Calculated properties

- α-Al2O3 (R-3c), H_i-H_i pair, charge 0, atom: Al with 6 O at 1.90 to 1.96 Å, 2.0 Å from the defect: PBEsol ΔSCF on r2SCAN geometries (remark: such values missed their lab check, which had only other elements) Al 2p core-electron binding energy shift (ΔCEBE) relative to the pristine lattice 0.22 eV